When CaNiPt2 (space group R-3m) is calculated with DFT-r2SCAN, the plasma frequency is 3.55 eV, the rms Fermi velocity is 3.78 ×10⁵ m/s, the resistivity times mean free path is 15.7 ×10⁻¹⁶ Ω m², the lowest plasma frequency is 2.40 eV, the highest plasma frequency is 4.01 eV and the resistivity times mean free path along best axis is 12.8 ×10⁻¹⁶ Ω m².